Compound; Symmetry; System; Functional; Result; experiment
rubidium potassium scandium chloride (RbK2ScCl6); R-3; -; PET-OMat-S (machine-learned potential); E_form -2.23 eV atom⁻¹; -
Ta2O5; Pmmn; -3% uniaxial strain along [010]; PBEsol; calculated electronic band gap 2.38 eV; Ta2O5 (phase not stated): band gap 4.0 eV (n-type)
zinc-blende PbS; -; -; PET-OMAD-S (machine-learned potential); ω_max(Γ) of the simulation cell 215.2 cm⁻¹; -
ordered Mg2Sn0.5Si0.5O4; P3m1; -; WC; calculated direct gap E_g,dir 3.021 eV; -